Computed values

PBEsol on HSE06 geometries run on quartz (SiO₂) in P3₂21, No. 154, Cuᵢ defect, charge +2, spin 1/2, about C1 symmetry, nucleus: O with 2 Si at 1.63 to 1.67 Å, 2.4 Å from the atom with the most spin finished: ¹⁷O hyperfine coupling (Axx + Ayy + Azz)/3 = -14.0 MHz, electron–nuclear dipolar coupling constant T for ¹⁷O (A∥ = A_iso + 2T) = -4.74 MHz, spin density integrated over the atom's Voronoi cell = 0.026 electrons
PBEsol on HSE06 geometries run on o-HfO₂ in Pca2₁, No. 29, Si_Hf defect, charge +1, spin 1/2, about C1 symmetry, nucleus: O with 3 Hf at 2.00 to 2.22 Å, 2.84 Å from the atom with the most spin (remark: the electron may be partly the host's own) finished: ¹⁷O hyperfine coupling (Axx + Ayy + Azz)/3 = -4.05 MHz, electron–nuclear dipolar coupling constant T for ¹⁷O (A∥ = A_iso + 2T) = -6.91 MHz, ¹⁷O quadrupolar coupling constant CQ = 1.57 MHz, spin density integrated over the atom's Voronoi cell = 0.043 electrons